DFT results

| Formula | Symmetry | Theory | Calculated energy band gap [eV] |
|---|---|---|---|
| BaMgSi | P4/nmm | r²SCAN | 0.00 |